Simulation summary

According to r2SCAN+rVV10, PdS2Cl6(02-1) surface (space group P-1, #2) has an E_surf of 0.16 J m⁻².
At the r2SCAN+rVV10 level, Ag4Au4Sn (space group I4/mmm, #139) shows a ΔE_f of -0.05 eV/atom.
According to DFT (r2SCAN), Mn3Pd7(40-1) surface (space group C2/m, #12) has an E_surf of 1.77 J m⁻².
At the strained cells' stresses (r2SCAN+rVV10) level, ottemannite Sn2S3 shows a longitudinal elastic modulus (AMSET input) of 56 GPa.